DFT results

Q: What does LAK on r2SCAN geometries give for a Zn atom (bonded to 4 O; 3.22 Å from the defect) at interstitial H (charge -1; as H on metal; nearest metals Zn at 1.6 Å, Ga at 1.7 Å, Zn at 3.0 Å, Zn at 3.2 Å and Ga at 3.3 Å) in InGaZnO4 with an amorphous structure (remark: such values missed their lab check; a learned potential made the glass; usually not the lowest form at this charge)?
A: The quadrupole coupling C_Q of ⁶⁷Zn is 24.4 MHz.